- orthorhombic (Pca2_1) Hf<sub>0.5</sub>Zr<sub>0.5</sub>O<sub>2</sub>(001) ferroelectric capacitor with Mo(110) electrodes at zero bias, 8 cation planes thick, ordered alloy, bcc Mo strained to fit the film, abrupt single-domain model, polarization counted from cubic fluorite, with Mg in place of all the outermost cations and 1 O removed for each outermost cation at its top interface, polarized toward the top interface, planes counted from the interface that the polarization points away from: r²SCAN+rVV10 (remark: not checked against measurements; the film became distorted at an interface) Fermi-level density of states of cation layer 7 0.0061 per eV per cation, Fermi-level density of states of cation layer 8 0.014 per eV per cation
- short-circuited TiN(111)/Pca2_1-Hf<sub>0.5</sub>Zr<sub>0.5</sub>O<sub>2</sub>(001)/TiN(111) heterostructure with each electrode terminated by its Ti plane, 8 cation planes thick, ordered alloy, rock-salt TiN strained to fit the film, abrupt single-domain model, polarization counted from cubic fluorite, polarized from bottom to top, with one added H atom between cation planes 6 and 7 from the bottom, one per 79 Å², neutral cell, planes counted from the interface that the polarization points away from: r²SCAN+rVV10 (remark: not checked against measurements; the film became distorted at an interface) Fermi-level density of states of cation layer 7 0.11 per eV per cation, Fermi-level density of states of cation layer 8 0.40 per eV per cation
- orthorhombic (Pca2_1) Hf<sub>0.5</sub>Zr<sub>0.5</sub>O<sub>2</sub>(001) ferroelectric capacitor with W(110) electrodes at zero bias, 8 cation planes thick, ordered alloy, bcc W strained to fit the film, abrupt single-domain model, polarization counted from cubic fluorite, polarized from bottom to top, with one added O atom in the top electrode, one per 79 Å², neutral cell, planes counted from the interface that the polarization points away from: r²SCAN+rVV10 (remark: not checked against measurements) Fermi-level density of states of cation layer 7 0.0060 per eV per cation, Fermi-level density of states of cation layer 8 0.18 per eV per cation
- a shorted capacitor of polar (Pca21) ZrO2 (001) between W(110) electrodes, 8 cation planes thick, bcc W strained to fit the film, abrupt single-domain model, polarization counted from cubic fluorite, with 1/2 F added for each outermost cation at its top interface, polarized away from the top interface, planes counted from the interface that the polarization points away from: r²SCAN+rVV10 (remark: not checked against measurements) Fermi-level density of states of cation layer 7 0.0076 per eV per cation, Fermi-level density of states of cation layer 8 0.19 per eV per cation
- a shorted capacitor of tetragonal (P4mm) PbTiO3 (001) between Ru(0001) electrodes, 11 cation planes thick, ending in TiO2, hcp Ru strained to fit the film, abrupt single-domain model, planes counted from the interface that the polarization points away from: r²SCAN+rVV10 (remark: not checked against measurements) Fermi-level density of states of cation layer 7 0.013 per eV per cation, Fermi-level density of states of cation layer 8 0.00062 per eV per cation, Fermi-level density of states of cation layer 9 0.049 per eV per cation, Fermi-level density of states of cation layer 10 0.018 per eV per cation, Fermi-level density of states of cation layer 11 0.28 per eV per cation
- Rh(001)/P4mm-PbZr<sub>0.5</sub>Ti<sub>0.5</sub>O<sub>3</sub>(001)/Rh(001) junction in short circuit, 16 cation planes thick, ending in (Zr,Ti)O2 below and PbO above, ordered alloy, fcc Rh strained to fit the film, single domain, polarized toward the top interface, planes counted from the interface that the polarization points away from: r²SCAN+rVV10 (remark: not checked against measurements; the electrode is strained by up to 6.0%) Fermi-level density of states of cation layer 7 3.4e-06 per eV per cation, Fermi-level density of states of cation layer 8 3.8e-07 per eV per cation, Fermi-level density of states of cation layer 9 1.4e-06 per eV per cation, Fermi-level density of states of cation layer 10 1.7e-06 per eV per cation, Fermi-level density of states of cation layer 11 2.3e-05 per eV per cation, Fermi-level density of states of cation layer 12 5.6e-05 per eV per cation
- shorted thin-film capacitor of wurtzite-structured Al<sub>0.67</sub>Sc<sub>0.33</sub>N(0001) with Ti-terminated TiN(111) as top and bottom electrodes, 8 cation planes thick, ordered alloy with zigzag chains of the rarer cation, rock-salt TiN strained to fit the film, abrupt single-domain model, polarized from bottom to top, with one N vacancy in the layer of cation plane 7 from the bottom, one per 55 Å², neutral cell, planes counted from the interface that the polarization points away from: r²SCAN+rVV10 (remark: not checked against measurements; the electrode is strained by up to 5.6%) Fermi-level density of states of cation layer 7 0.0049 per eV per cation, Fermi-level density of states of cation layer 8 0.014 per eV per cation
- Pt(001)/P4mm-BaTiO<sub>3</sub>(001)/Pt(001) junction in short circuit, 17 cation planes thick, ending in TiO2, fcc Pt strained to fit the film, abrupt single-domain model, with Nb in place of all the outermost cations at its top interface, polarized toward the top interface, reached by spontaneous reversal from the opposite polarity, planes counted from the interface that the polarization points away from: r²SCAN+rVV10 (remark: not checked against measurements) Fermi-level density of states of cation layer 7 1.3e-05 per eV per cation, Fermi-level density of states of cation layer 8 1.6e-07 per eV per cation, Fermi-level density of states of cation layer 9 1.9e-06 per eV per cation, Fermi-level density of states of cation layer 10 3.6e-08 per eV per cation, Fermi-level density of states of cation layer 11 2.2e-05 per eV per cation, Fermi-level density of states of cation layer 12 5.2e-07 per eV per cation
- shorted MFM stack of CoAl(110)/o-Hf<sub>0.5</sub>Zr<sub>0.5</sub>O<sub>2</sub>(001) (Pca21)/CoAl(110), 8 cation planes thick, ordered alloy, CsCl-type CoAl strained to fit the film, abrupt single-domain model, polarization counted from cubic fluorite, polarized from bottom to top, with one O vacancy in the outermost layer at the bottom interface, one per 79 Å², neutral cell, planes counted from the interface that the polarization points away from: r²SCAN+rVV10 (remark: not checked against measurements; the electrode is strained by up to 6.9%) Fermi-level density of states of cation layer 7 0.0038 per eV per cation, Fermi-level density of states of cation layer 8 0.064 per eV per cation
- shorted Hf<sub>0.5</sub>Zr<sub>0.5</sub>O<sub>2</sub>-based FeCAP (Pca21 phase, (111) orientation) with Ir(111) electrodes, 10 cation planes thick, ordered alloy, fcc Ir strained to fit the film, abrupt single-domain model, polarization counted from cubic fluorite, planes counted from the interface that the polarization points away from: r²SCAN+rVV10 (remark: not checked against measurements) Fermi-level density of states of cation layer 7 9.1e-06 per eV per cation, Fermi-level density of states of cation layer 8 0.00020 per eV per cation, Fermi-level density of states of cation layer 9 0.0041 per eV per cation, Fermi-level density of states of cation layer 10 0.073 per eV per cation
- short-circuited HfN(111)/Pca2_1-ZrO<sub>2</sub>(001)/HfN(111) heterostructure with each electrode terminated by its N plane, 8 cation planes thick, rock-salt HfN strained to fit the film, abrupt single-domain model, polarization counted from cubic fluorite, planes counted from the interface that the polarization points away from: r²SCAN+rVV10 (remark: not checked against measurements; an electrode reconstructed) Fermi-level density of states of cation layer 7 0.00054 per eV per cation, Fermi-level density of states of cation layer 8 0.013 per eV per cation
- shorted MIM capacitor with a wurtzite Zn<sub>0.67</sub>Mg<sub>0.33</sub>O(0001) dielectric and Rh(111) electrodes, 8 cation planes thick, ordered alloy with zigzag chains of the rarer cation, fcc Rh strained to fit the film, abrupt single-domain model, planes counted from the interface that the polarization points away from: r²SCAN+rVV10 (remark: not checked against measurements) Fermi-level density of states of cation layer 7 0.0078 per eV per cation, Fermi-level density of states of cation layer 8 0.049 per eV per cation
- WSi<sub>2</sub>(110)/wz-ZnO(0001)/WSi<sub>2</sub>(110) stack in short circuit, 8 cation planes thick, tetragonal WSi2 strained to fit the film, abrupt single-domain model, planes counted from the interface that the polarization points away from: r²SCAN+rVV10 (remark: not checked against measurements; the electrode is strained by up to 5.8%) Fermi-level density of states of cation layer 7 0.014 per eV per cation, Fermi-level density of states of cation layer 8 0.089 per eV per cation
- slab of hexagonal wurtzite Al<sub>0.86</sub>B<sub>0.14</sub>N(0001) in contact on both sides with the W-terminated surface of short-circuited WN(0001) electrodes, 8 cation planes thick, ordered alloy with zigzag chains of the rarer cation, NiAs-type WN strained to fit the film, single domain, planes counted from the interface that the polarization points away from: r²SCAN+rVV10 (remark: not checked against measurements; the electrode is strained by up to 5.5%; an interface reacted) Fermi-level density of states of cation layer 7 0.0048 per eV per cation, Fermi-level density of states of cation layer 8 0.022 per eV per cation
- Ag(001)/P4mm-PbZr<sub>0.5</sub>Ti<sub>0.5</sub>O<sub>3</sub>(001)/Ag(001) junction in short circuit, 16 cation planes thick, ending in (Zr,Ti)O2 below and PbO above, ordered alloy, fcc Ag strained to fit the film, single domain, polarized away from the top interface, planes counted from the interface that the polarization points away from: r²SCAN+rVV10 (remark: not checked against measurements; an interface reacted) Fermi-level density of states of cation layer 7 2.5e-06 per eV per cation, Fermi-level density of states of cation layer 8 1.7e-06 per eV per cation, Fermi-level density of states of cation layer 9 6.7e-07 per eV per cation, Fermi-level density of states of cation layer 10 2.2e-05 per eV per cation, Fermi-level density of states of cation layer 11 6.2e-06 per eV per cation, Fermi-level density of states of cation layer 12 0.00043 per eV per cation